Within HSE06, interstitial H near the interface of amorphous La2O3 on amorphous SiO2 (1.6 Å into the amorphous La2O3 from interface 2, bonded to 1 La + 1 O at charge +1, bonded to 3 La at charge -1) (remark: one site in one model; a metastable level; the H stays a proton, with its electrons on the stack's own atoms; this method missed its lab check; includes rebonding) is found to have an energy of the vertical -1 → 0 charge transition level measured from the valence band edge of amorphous La2O3 of -0.17 eV, an ionic relaxation energy in charge state 0 after a vertical transition from charge state -1 of 2.44 eV and a ΔQ (0/-1) of 8.4 amu^½ Å.